Simulation summary

At the MACE-MPA-0 (machine-learned potential) level, Hf3ZrAs4O2 (Amm2) (remark: without LO-TO splitting) shows a highest optical phonon frequency at Γ of 637 1/cm.

According to HISS, TiTa₂W₈ (#12) has a computed band gap Eg of 0.00 eV.

According to HSE, NbZnNO (P4/nmm) has an average volume per atom of 10.8 A^3/atom.

According to r²SCAN, Pd₃Se₄ (#12) (under uniaxial strain of -0.5% in the [100] direction) has a cell length a of 12.79 angstrom, a lattice constant b of 3.841 angstrom, a unit cell dimension c of 6.401 angstrom, a crystallographic density Dx of 7.655 g/cm^3, an average nearest-neighbor distance of 2.548 angstrom and a d_min(Pd–first shell) of 2.531 angstrom.

At the SevenNet-l3i5 (machine-learned potential) level, NiFe (#131) (starting from the P42/mmc structure) shows a ΔHf of -0.09 eV atom⁻¹.

At the HSE level, ZrTiN2H2 (P4mm) (remark: doubtful: it includes the strain energy of another functional's geometry) shows a ΔHf of -0.89 eV atom⁻¹.

At the rev-vdW-DF2+SOC level, U₂Pt₂In (#127) (remark: not the ground state) shows a computed band gap Eg of 0.00 eV. Experimentally, U2Pt2In (P4/mbm) has a band gap of 0 eV (U3Si2 type, a metal, no gap).

At the HSE level, Mg₂ZnHgTe₄ (#39) shows an average volume per atom of 32.8 A^3/atom.